## Ba2AsCl [Pnma]
DFT (r2SCAN) results
density: 4.38 g/cm^3
formation energy with respect to competing phases: 16 meV per atom
cohesive energy (E$_{coh}$): 4.05 eV per atom

## Sb2TeSe2 [R3m]
r²SCAN+rVV10 results
density: 6.05 g/cm^3
formation energy with respect to competing phases: 9 meV per atom
cohesive energy (E$_{coh}$): 2.93 eV per atom

## PbTa$_{2}$O$_{6}$ [P6$_{3}$/mcm, #193]
DFT (r2SCAN) results
density: 8.40 g/cm^3
cohesive energy (E$_{coh}$): 6.71 eV per atom

## Fe2CoIr [Imm2], no spin
r²SCAN+rVV10 results
density: 13.34 g/cm^3
cohesive energy (E$_{coh}$): 4.86 eV per atom
DOS(E$_{F}$): 2.282 per eV per atom

## GdRhPtSi [Cmcm]
DFT (r2SCAN) results
density: 11.02 g/cm^3
formation energy with respect to competing phases: -86 meV per atom
cohesive energy (E$_{coh}$): 6.22 eV per atom
DOS(E$_{F}$): 0.33 per eV per atom

## C14 TiZn$_{2}$
DFT (r2SCAN) results
density: 6.70 g/cm^3
formation energy with respect to competing phases: -57 meV per atom
cohesive energy (E$_{coh}$): 2.83 eV per atom
DOS(E$_{F}$): 0.47 per eV per atom

## Cs$_{2}$AuInBr$_{6}$ [I4/mmm, #139]
r²SCAN+rVV10 results
density: 5.16 g/cm^3
formation energy with respect to competing phases: 79 meV per atom
cohesive energy (E$_{coh}$): 2.94 eV per atom

## Fe$_{2}$CoB [Pnma, #62]
DFT (r2SCAN) results
density: 7.74 g/cm^3
formation energy with respect to competing phases: 128 meV per atom
cohesive energy (E$_{coh}$): 5.18 eV per atom
DOS(E$_{F}$): 0.52 per eV per atom